Computed values

The etch step (*Si)2(*SiF)Si• + F2(g) → (*Si)2(*SiF)SiF + F(g) (the dangling bond taking F from F2) on Si(100)(2×1)-F, one F atop each dimer atom (cell area 1.18 nm²) was studied in rev-vdW-DF2//r2SCAN+rVV10 (remark: not checked against measurements; other bonds change too), where its energy of reaction between the separated reactants and the separated products equals -3.56 eV.
Al(CH3)2Cl_ads → Al(CH3)Cl_ads + CH3_ads on CuAl2(001) (θ phase, Al termination, 21.9 preadsorbed Cu/nm²) (A = 1.46 nm²) was studied in harmonic transition-state theory on optB88-vdW//rev-vdW-DF2 (remark: the same calculation in rev-vdW-DF2 missed its lab check on clean surfaces' barriers; the surface itself rearranges; the layer rearranges into a lower form than its reference; an adsorbed state may be short-lived; it may split as it lands; the layer has a lower arrangement that the search missed; the barrier may be too high, as the path starts above the reactants' lowest state; counts from the reactant's rearranged layer; the top may be too high, as its layer is in a higher form than the reactant's; the layer is metastable; may be too fast, as any rise to the separated fragments isn't counted), where its decadic logarithm of the forward rate coefficient in s⁻¹ at 200 °C equals 4.3, its decadic logarithm of the forward rate coefficient in s⁻¹ at 300 °C equals 5.9 and its decadic logarithm of the forward rate coefficient in s⁻¹ at 400 °C equals 7.0.
The reaction Hf(NMe2)4 → C8H23HfN4* + H* (by C-H scission; Hf(NMe2)4 = tetrakis(dimethylamido)hafnium) on unpassivated (111)-oriented CoSi2 with a terminal Si-Co-Si trilayer (supercell area of 1.10 nm²) was studied in r2SCAN+rVV10, where its Bader charge of the reacting C atom at the transition state equals 0.03 e and its Bader charge of the reacting H atom at the transition state equals -0.07 e.
gaseous Ta(OMe)2 (name: dimethoxotantalum) was studied in ωB97M-V//ωB97X-D3(BJ) (remark: a ground state's spin is unsure), where its Ta 5d AO contribution to the excess-electron MO (optimized anion) equals 97 % and its r_rms (added-electron orbital, anion at its optimized geometry) equals 1.4 Å.
Within r²SCAN, amorphous MgAl2O4 with one added Al atom (energetically preferred site of each cell, arithmetic mean over cells) (remark: not checked against measurements; a learned potential made the glass; a charge between them is left out, as it didn't stay on the guest) is found to have a (+3/+1) transition level above the valence band of 3.37 eV.
A Ga atom (bonded to 4 O; 3.80 Å from the defect) at an O vacancy (charge 0; the missing O was bonded to 2 Ga and 1 Zn; nearest metals Zn at 1.5 Å, Ga at 1.5 Å, Ga at 2.6 Å, In at 3.3 Å and In at 3.8 Å) in amorphous InGaZnO4 of low density (5.24 g/cm³) was studied in r²SCAN (remark: such values missed their lab check; a learned potential made the glass; includes a lasting rearrangement of the glass), where its ⁷¹Ga NMR quadrupolar coupling parameter C_Q equals 18.4 MHz and its asymmetry parameter η of the electric field gradient tensor equals 0.78.
N on O's site with added F near the interface of amorphous Al2O3 on amorphous InGaZnO4 (6.5 Å into the amorphous InGaZnO4 from interface 1) was studied in HSE06 (remark: one site in one model; the glass itself may hold the carrier; includes a wider rearrangement of the stack; this method missed its lab check), where its Fermi level above the amorphous InGaZnO4 VBM at which charge states 0 and -2 have equal formation energy equals 2.38 eV.
Within transition-state theory on optB88-vdW//r2SCAN+rVV10, the reaction Ti(NMe2)4 → Ti(NMe2)3* + NMe2* (Ti(NMe2)4 = tetrakis(dimethylamido)titanium) on Cu(111) (clean surface) (in-plane cell area 0.88 nm², pressure of the gas 10 Pa) (remark: r2SCAN+rVV10 missed its lab check on sticking probabilities; crowded by its periodic images) is found to have a common logarithm of the forward reaction rate coefficient (per second, from the adsorbed state) at 250 °C of 5.8.
An O atom (bonded to 1 Ga and 3 Zn; 2.80 Å from the defect) at an O vacancy holding one H (charge -1; as H on metal; the missing O was bonded to 2 Ga and 1 Zn; nearest metals Zn at 1.6 Å, Ga at 1.8 Å, Zn at 3.0 Å, Ga at 3.2 Å and Zn at 3.3 Å) in a-GaZnO (Ga:Zn = 1:2) was studied in r²SCAN (remark: such values missed their lab check; a learned potential made the glass; metals trap two of the electrons, and in HSE06 such forms are almost never as stable as charge +1), where its ¹⁷O quadrupolar coupling constant C_Q equals -2.02 MHz and its asymmetry parameter η of the electric field gradient tensor equals 0.65.
Within PBEsol (partly with r2SCAN force constants) + T-matrix, the point defect O_Ge in germanium (net charge -2, off-centre O in the optimised geometry, akin to an interstitial with an adjacent vacancy) (remark: not checked against measurements; rough, as its electronic state depends on the k-points; the host's gap nearly or wholly closes in this functional; rough, as it relaxed to another structure than r2SCAN's; that move may be an artifact of one k-point; rough, as its distortion may be an artifact of one k-point) is found to have a phonon-scattering resonance frequency f_res of 1.1 THz.
Within HSE06 ΔSCF on r2SCAN+rVV10 geometries, a C atom (in C2H6N; bonded to 3 H and N; one of 2 alike) of the adsorbed product of the step Hf(NMe2)4 → Hf(NMe2)3* + NMe2* on bare monoclinic ZrO2(-111) (coverage 0.75 per nm²) (remark: not checked against measurements; the product may have lower forms) is found to have a C 1s binding energy shift relative to C bonded to 3 H and one N in gas-phase TDMAH of -1.24 eV.
Within scalar-relativistic r2SCAN, an isolated pair of neutral Li and Sb atoms (lowest electronic state found, spin-unrestricted) is found to have a total spin squared ⟨S²⟩ at an interatomic distance of 0.1 Å of 0.00, a total spin squared ⟨S²⟩ at an interatomic distance of 0.125 Å of 0.00, a total spin squared ⟨S²⟩ at an interatomic distance of 0.15 Å of 0.00, a total spin squared ⟨S²⟩ at an interatomic distance of 0.2 Å of 0.00, a total spin squared ⟨S²⟩ at an interatomic distance of 0.25 Å of 0.00 and a total spin squared ⟨S²⟩ at an interatomic distance of 0.3 Å of 0.00.
Within r2SCAN on r2SCAN+rVV10 geometries, a surface Ru atom (bonded to H and 9 Ru; level with the adsorbate-free surface's top heavy atom; one of 2 alike) beside reacted BuSH (split into C4H9S (on Ru) and H (on Ru)) on bare Ru(0001) slab (adsorbed at an areal density of 0.99/nm²) (remark: other products may be lower) is found to have a Q_Bader of Ru (ground state) of 0.01 e and a Q_Bader of Ru (final state, incl. core-hole charge) of -0.27 e.
oxygen interstitial (O_i) in a-In-Ga-Zn-O with In:Ga:Zn = 1:3:2 (at a site where it rests at charge 0 as a peroxide ion, with O bonded to Zn at 1.98 Å, Zn at 2.07 Å, and O bonded to Ga at 1.85 Å, Ga at 2.13 Å) was studied in HSE06 (relaxed in HSE06) (remark: a learned potential made the glass; not checked against measurements, and a related check on crystals missed; the RPA puts such levels lower in energy; one site in one model; includes a lasting rearrangement of the glass), where its (0/-2) transition level below the conduction band equals 1.18 eV.
the elementary step CH3C(C)CH2* + * → CH3C(C)CH* + H* on Al3Ti(110) with Al termination was studied in harmonic transition-state theory on RPBE//rev-vdW-DF2, where its decadic logarithm of the forward rate coefficient in s⁻¹ at 200 °C equals 1.7, its decadic logarithm of the forward rate coefficient in s⁻¹ at 300 °C equals 3.8, its decadic logarithm of the forward rate coefficient in s⁻¹ at 400 °C equals 5.4 and its common logarithm of the rate constant of the back reaction in s⁻¹ per site, at 300 °C and unit coverages equals 3.4.
An O atom (of a hydroxyl; neighbours Ga at 1.95 Å (which has 4 O), Ga at 1.99 Å (5 O); H at 0.977 Å; 0.98 Å from the defect) at interstitial H (charge +1; as a hydroxyl; nearest metals Ga at 2.5 Å, Ga at 2.5 Å, Zn at 2.6 Å, Zn at 2.9 Å and Ga at 3.1 Å) in a-GaZnO (Ga:Zn = 5:1) was studied in LAK on r2SCAN geometries (remark: such values missed their lab check; a learned potential made the glass), where its ¹⁷O quadrupolar coupling constant C_Q equals -6.42 MHz and its asymmetry parameter η of the electric field gradient tensor equals 0.74.
the bond scission of adsorbed SiBr3CH3 that gives SiBr2CH3* and Br* on tungsten (110) was studied in r2SCAN+rVV10//rev-vdW-DF2 (remark: the same calculation in rev-vdW-DF2 missed its lab check), where its activation energy from the adsorbed reactant equals 0.16 eV and its apparent activation energy relative to the gas-phase reactant equals -0.92 eV.
the H + Ag system (two neutral atoms in free space) (ΔE = E_pair − ΣE_atom, lowest electronic state identified) was studied in scalar-relativistic LDA (remark: not checked against measurements), where its interaction energy at a separation of 0.05 Å equals 8839.0 eV, its interaction energy at a separation of 0.07 Å equals 5520.6 eV, its interaction energy at a separation of 0.1 Å equals 3212.5 eV, its interaction energy at a separation of 0.125 Å equals 2218.7 eV, its interaction energy at a separation of 0.15 Å equals 1609.7 eV and its interaction energy at a separation of 0.2 Å equals 947.1 eV.
Within r²SCAN, a Zn atom (bonded to 4 O; 3.62 Å from the defect) at interstitial H (charge -1; as a hydroxyl; nearest metals Zn at 2.4 Å, Zn at 2.5 Å, In at 2.5 Å, In at 2.9 Å and In at 3.3 Å) in amorphous multicomponent oxide with In, Ga and Zn cations in a mole ratio of 5:1:3 (remark: such values missed their lab check; a learned potential made the glass; it may ionize in a larger cell; metals trap two of the electrons, and in HSE06 such forms are almost never as stable as charge +1; includes a lasting rearrangement of the glass) is found to have a nuclear quadrupole coupling constant C_Q of ⁶⁷Zn of 21.0 MHz and an asymmetry parameter η of the electric field gradient tensor of 0.25.
MoO2Cl2* → MoO2Cl* + Cl* on Mo(110) already carrying 14.3 × 10¹⁴ Zn adatoms/cm² (A = 1.12 nm²) was studied in optB88-vdW//rev-vdW-DF2 (remark: the same calculation in rev-vdW-DF2 missed its lab check on clean surfaces' barriers), where its activation energy from the adsorbed reactant equals 0.17 eV, its apparent activation energy relative to the gas-phase reactant equals -1.22 eV and its ΔE_TS relative to the clean surface (gas-phase reference for both) equals 3.26 eV.
Within transition-state theory on ωB97M-V//r2SCAN+rVV10, the reaction O-Mo(NtBu)2(NMe2)* + H2O → O-Mo(NtBu)(NHtBu)(NMe2)(OH)* (addition across a double bond; following O-H* + Mo(NtBu)2(NMe2)2 → O-Mo(NtBu)2(NMe2)* + HNMe2; the grafted Mo is bonded to one O of the surface) on hydroxylated α-cristobalite SiO2(101) with 4.9 single silanols per nm² (surface supercell of 1.63 nm²) (remark: not checked against measurements) is found to have a lg(r/s⁻¹) per free surface site, gas → TS, 1 Torr, 100 °C of -10.4, a lg(r/s⁻¹) per free surface site, gas → TS, 1 Torr, 200 °C of -7.8, a lg(r/s⁻¹) per free surface site, gas → TS, 1 Torr, 300 °C of -6.0, a lg(r/s⁻¹) per free surface site, gas → TS, 1 Torr, 400 °C of -4.8, a common logarithm of the rate constant in s⁻¹ for the adsorbed reactant to cross the barrier at 100 °C of -3.2 and a common logarithm of the rate constant in s⁻¹ for the adsorbed reactant to cross the barrier at 200 °C of -0.2.
Within r²SCAN, interstitial H next to interstitial O in 4H-SiC (space group P63mc) (4H polytype, charge -1, Cs symmetry, local vibrational mode: the highest of 4, mainly a stretch of Si-H) (remark: the structure may be metastable in r2SCAN) is found to have a KE(defect H)/KE(mode) of 0.98 and an angle of the mode eigenvector to the crystallographic c axis at the defect's hydrogen atom of 74 deg.
the aqueous cleavage of the Si-O bond of Si(OH)-O at a corner of the cage Si4O6, whose other corners bear H (a cluster model of SiO2) by HF with H3O⁺ (1 M pre-complexed etchant, +3 explicit H2O, associative route) was studied in PBE0-D3(BJ)/SMD//B3LYP-D4 (remark: this method missed its lab check; the change with temperature is unreliable), where its log10(k_Eyring/s⁻¹) per bond at 80 °C with 1 mol/L pre-associated etchant equals 3.8.
a TiN(001)/P4mm-KNbO3(001)/TiN(001) capacitor under short-circuit boundary conditions (17 cation planes thick, ending in KO, rock-salt TiN strained to fit the film, abrupt single-domain model, polarity named as it started) was studied in PBEsol on r2SCAN+rVV10 geometries (remark: not checked against measurements; the electrode is strained by up to 6.0%; the film lost most of its polarization as it relaxed; carriers spilled into the film in r2SCAN+rVV10, so barriers and fields reflect a pinned band edge, not the interface; rough, as the potential in the film isn't linear), where its electric field in the film perpendicular to the interfaces (positive in the polarisation direction) equals 0.0 MV/cm.
gaseous CoI (name: cobalt monoiodide) was studied in r2SCAN-D4//ωB97X-D3(BJ) (remark: not checked against measurements; includes a large, rough spin-orbit shift; a ground state's spin is unsure; probably a little low, as the bonds to iodine come out too short), where its anion VDE equals 1.75 eV.
Within rev-vdW-DF2, P-substituted Al3Ta(110) (Al-terminated, one Al → P, site depth 1.1 Å) is found to have a P height above the topmost atoms of the clean surface of -1.09 Å, a P displacement from the ideal lattice site of 0.04 Å, a distance between P and the closest Ta atom of 2.59 Å, a distance between P and the closest Al atom of 2.78 Å, a q_Bader(P) of -1.36 e and a largest atomic displacement in the host lattice of 0.14 Å.
Within binary-encounter-Bethe (BEB) theory on Hartree-Fock orbitals with an ωB97M-V threshold, gaseous Cr(acac)2 (name: bis(acetylacetonato)chromium) (remark: not checked against measurements; Hartree-Fock's electronic state may differ from DFT's) is found to have a total electron-impact ionization cross section at 50 eV of 27.4 Å², a total electron-impact ionization cross section at 70 eV of 30.1 Å², a total electron-impact ionization cross section at 100 eV of 30.2 Å², a total electron-impact ionization cross section at 200 eV of 25.1 Å², a total electron-impact ionization cross section at 500 eV of 15.3 Å² and a total electron-impact ionization cross section at 1000 eV of 9.46 Å².
Within LC-ωPBE-D3(BJ)/SMD//B3LYP-D4, the aqueous cleavage of the Si-Si bond of Si(SiH3)F2-SiH3 (a cluster model of silicon) by water (helped by F⁻) (3 further explicit waters, etchant at 1 mol/L, associative path) (remark: this method missed its lab check) is found to have a G(reactant complex) − G(separated reactants) at 25 °C of 24.0 kJ/mol, a Gibbs free energy of the first transition state (Si-O bond formation and 2 H transfers) relative to the separated reactants at 25 °C of 36.2 kJ/mol, a ΔG for forming the first intermediate, an adduct, from the separate reactants at 25 °C of 8.6 kJ/mol, a Gibbs free energy of TS2 (Si–Si bond cleavage) relative to the separated reactants at 25 °C of 73.1 kJ/mol, a second-intermediate free energy referenced to the free reactants (bond broken, entering group bonded to the centre, 25 °C) of 58.2 kJ/mol and a ΔG(separated reactants → product complex) at 25 °C of -92.4 kJ/mol.
the gas-phase ion-pair formation e⁻ + ScCl2 → ScCl⁺ + Cl⁻ + e⁻ was studied in PBE0-D3(BJ)//ωB97X-D3(BJ) (remark: not checked against measurements), where its 0 K thermochemical limit for the reaction equals 7.87 eV.
An O atom (bonded to 3 Ga; to 3 Ga and 1 Zn without the defect; 3.07 Å from the defect) at an O vacancy (charge +2; the missing O was bonded to 1 In and 2 Ga; nearest metals Ga at 2.4 Å, In at 2.5 Å, Ga at 2.9 Å, Ga at 2.9 Å and Ga at 3.3 Å) in amorphous multicomponent oxide with In, Ga and Zn cations in a mole ratio of 1:4:1 was studied in LAK on r2SCAN geometries (remark: such values missed their lab check; a learned potential made the glass), where its ¹⁷O quadrupolar coupling constant C_Q equals 4.40 MHz.
Within CCSD(T)//ωB97X-D3(BJ), F atom loss from gaseous SFBr to form SBr (remark: not checked against measurements) is found to have a D_0 of 3.39 eV.
polar o-HfO2 (011) (bulk Pmn2_1, free-standing slab, 5 cation layers) (per 43 Å² surface cell, 1 O replaced with F on the negative polar face and as many F⁻ added to the positive one, axes of the 3.4 × 5.1 × 3.8 Å cell) was studied in r2SCAN on r2SCAN+rVV10 geometries (remark: not checked against measurements; it may have no barrier to the lower form; only metastable), where its difference in vacuum energy level, positively poled face minus negatively poled face equals 0.42 eV.